Calculated properties

With PET-MAD-S 1.6 (machine-learned potential), we obtain for Cr3Si-type Mo3Pt (+2% isotropic strain within the (111) plane) an E_strained − E_unstrained of 8.829 meV/atom and a mean in-plane stress σ∥ (positive = tensile) of 4.551 GPa.
With r2SCAN, we obtain for HfTiO4 (Pc) a theoretical lowest direct bandgap of 3.456 eV.
With PBEsol, we obtain for V6PtSi (Pm-3) a theoretical bandgap of 0.0 eV.
Calculations on a sheet of In2Ga4Se3S3 (+6% uniaxial strain along a shortest lattice vector, other dimensions held) with PBEsol yield an E_strained − E_unstrained of 21.13 meV/atom and a uniaxial membrane stress (negative in compression) of 3.592 N/m.